Computed values

crystal & system & theory & remark & log10 k$_{des}$ (k$_{des}$ in s⁻¹) for desorption of the intact molecule at 250 °C & log10 k$_{des}$ (k$_{des}$ in s⁻¹) for desorption of the intact molecule at 400 °C \\
\hline
model SiOCH: methylated a-SiO$_{2}$, 2.8 Si-CH$_{3}$ nm⁻², 1.4 OH nm⁻² & TiBr4 adsorbed on a full inhibitor layer of (dimethylamino)trimethylsilane (bound by SiMe3(NMe2) + H* → SiC3H9* + C2H7N; 0.7 per nm²), surface cell area 1.45 nm² & transition-state theory on optB88-vdW//r²SCAN+rVV10 & not checked against measurements; one patch of a glass that a learned potential made; the slab may have a lower form; with estimated vibrations & 11.5 & 12.7 \\